DFT results

Task: estimate the DFT-r2SCAN result for F at a vacancy of Ni near Ni on Al's site in NiAl (space group Pm-3m, no. 221) (remark: not checked against measurements).
Answer: formation energy relative to that of off-center F on Al's site -0.63 eV